DFT results

MgSc2S4 (Fd-3m), (210) surface | r2SCAN meta-GGA | γ_surf: 0.8 J m-2
Y4Al4O11(112) surface (P1, No. 1) | r2SCAN meta-GGA (remark: may be polar) | γ_surf: 1.6 J m-2
α-AlF3(01-12) surface (R-3c, No. 167) | r2SCAN meta-GGA | γ_surf: 1.1 J m-2
Cd4OS3 (Pmn21), (230) surface | r2SCAN+rVV10 | γ_surf: 0.6 J m-2
MgRh2Sb(221) surface (Fm-3m, No. 225) | r2SCAN meta-GGA | γ_surf: 1.0 J m-2
CoNiSi(013) surface (Pnma, No. 62) | r2SCAN meta-GGA | γ_surf: 2.0 J m-2
Ca3SnSe4 (P4/mmm), (001) surface | r2SCAN+rVV10 | γ_surf: 0.4 J m-2
Cr5Ga(010) surface (Cmmm, No. 65) | r2SCAN meta-GGA | γ_surf: 2.1 J m-2
Sr2NdRuO6(10-1) surface (Pc, No. 7) | r2SCAN meta-GGA (remark: may be polar) | γ_surf: 1.1 J m-2
ZnBe3Te4 (P-43m), (331) surface | r2SCAN+rVV10 | γ_surf: 0.7 J m-2
LiNb2O5(023) surface (Cmcm, No. 63) | r2SCAN meta-GGA | γ_surf: 0.9 J m-2
Ti2Sn(10-10) surface (P6_3/mmc, No. 194) | r2SCAN meta-GGA | γ_surf: 1.7 J m-2
Heusler MgNi2In(111) surface (Fm-3m, No. 225), without spin polarization | r2SCAN meta-GGA | γ_surf: 1.5 J m-2
Ir3Zn2Si (P-3m1), (10-10) surface | r2SCAN meta-GGA | γ_surf: 2.1 J m-2
Co2Sn3S3(10-11) surface (R-3, No. 148), without spin polarization | r2SCAN meta-GGA | γ_surf: 0.9 J m-2
ThFe4Co (P-6m2), (11-20) surface | r2SCAN meta-GGA | γ_surf: 1.9 J m-2
SrNb4O6 (P4/mmm), (001) surface | r2SCAN meta-GGA | γ_surf: 1.1 J m-2
BaAl2SiS6(100) surface (P1, No. 1) | r2SCAN meta-GGA (remark: may be polar) | γ_surf: 0.6 J m-2
NaCo2S4(100) surface (Pm, No. 6), without spin polarization | r2SCAN meta-GGA | γ_surf: 0.5 J m-2
spinel CdAl2O4 (Fd-3m), (311) surface | r2SCAN meta-GGA (remark: may be polar) | γ_surf: 1.5 J m-2
Ni4ZnAl3(111) surface (Pmmm, No. 47), without spin polarization | r2SCAN meta-GGA | γ_surf: 1.9 J m-2
ScV2Ga4(101) surface (I4/mmm, No. 139) | r2SCAN meta-GGA | γ_surf: 1.5 J m-2
L10 FePd(201) surface (P4/mmm, No. 123) | r2SCAN meta-GGA | γ_surf: 1.9 J m-2
Cu6I5Br(10-16) surface (P3m1, No. 156) | r2SCAN+rVV10 | γ_surf: 0.2 J m-2
Zr3Ir(211) surface (I-42m, No. 121) | r2SCAN meta-GGA | γ_surf: 1.9 J m-2
CaFe4Al8(101) surface (I4/mmm, No. 139) | r2SCAN meta-GGA | γ_surf: 1.7 J m-2
Y3MgN(110) surface (Imma, No. 74) | r2SCAN meta-GGA | γ_surf: 1.4 J m-2
Hf5CuSn3 (P63/mcm), (0001) surface | r2SCAN meta-GGA | γ_surf: 1.6 J m-2
Ba2CaWO6 (I4/m), (100) surface | r2SCAN meta-GGA | γ_surf: 1.1 J m-2
MnFe2B4(114) surface (Immm, No. 71) | DFT (PBEsol) | γ_surf: 2.6 J m-2
Laves phase RbBi2(311) surface | r2SCAN meta-GGA (remark: perhaps lowered by a distortion) | γ_surf: 0.2 J m-2
BiPd2Te3(10-12) surface (P-3m1, No. 164) | r2SCAN+rVV10 | γ_surf: 0.6 J m-2